With HISS, we obtain for interstitial H in amorphous In-Sn-Zn oxide (In:Sn:Zn = 3:1:2) (18 sampled sites that can trap electrons, Fermi level at the conduction band minimum) (remark: a learned potential made the glass; not checked against measurements) a share of sites whose stable charge is +1 of 100 %.